DFT results

## SrLaCoO4 (space group #4)
r2SCAN+U results
formation enthalpy: -2.71 eV/atom

## Os3Rh (space group #221)
DFT-PBE results
formation enthalpy: 0.11 eV/atom

## Ta2OsB2 (space group #127)
DFT-r2SCAN results
formation enthalpy: -0.70 eV/atom

## Gd2RhAl6Si4 (space group #166)
DFT-r2SCAN results
remark: the magnetic order is undecided
magnetic moment per atom: 1.10 μB per atom